With DFT (PBEsol), we obtain for RhCoNiAl3 (Immm) a heat of formation of -0.7 eV atom⁻¹.
Calculations on MgGeTi2O6 (R3) with r2SCAN meta-GGA (remark: doubtful: it includes the strain energy of another functional's geometry) yield a heat of formation of -2.8 eV atom⁻¹.
With MACE-MPA-0 (machine-learned potential), we obtain for ordered InAs$_{0.5}$Sb$_{0.5}$ (Pmn2$_1$, no. 31) a heat of formation of -0.2 eV atom⁻¹.
Calculations on Nb2Se3 (P21/m) with PET-OMat-S (machine-learned potential) yield a heat of formation of -0.8 eV atom⁻¹.
Calculations on LiMg$_2$Sn (Cm, no. 8) with PBE+D3(BJ) (remark: doubtful: it includes the strain energy of another functional's geometry) yield a heat of formation of -0.2 eV atom⁻¹.
With r2SCAN+D3(BJ), we obtain for a sheet of Sb2SeTe2 (R3m) (1 layer) (remark: doubtful: it includes the strain energy of another functional's geometry) a heat of formation of -0.1 eV atom⁻¹.
Calculations on a free-standing 2D crystal of ZnTiAs$_2$S$_8$ (C2, no. 5) (thickness 1 layer) with r2SCAN meta-GGA (remark: doubtful: it includes the strain energy of another functional's geometry) yield a heat of formation of -0.5 eV atom⁻¹.
Calculations on Al$_3$Ga$_3$As$_4$Sb$_2$ (Cm, no. 8) with r2SCAN+D3(BJ) (remark: doubtful: it includes the strain energy of another functional's geometry) yield a heat of formation of -0.4 eV atom⁻¹.
With r2SCAN meta-GGA, we obtain for CoPtGeSi (Pmn2$_1$, no. 31) a heat of formation of -0.4 eV atom⁻¹.
Calculations on MgCdZnS$_2$O (Cmc2$_1$, no. 36) with PBE+D3(BJ) yield a heat of formation of -1.3 eV atom⁻¹.
With DFT (PBE), we obtain for Ni$_3$Al$_4$ (C2/m, no. 12) (remark: doubtful: it includes the strain energy of another functional's geometry) a heat of formation of -0.4 eV atom⁻¹.
With r2SCAN meta-GGA, we obtain for InGa$_2$Sn$_3$ (I$\bar{4}$m2, no. 119) a heat of formation of 0.1 eV atom⁻¹.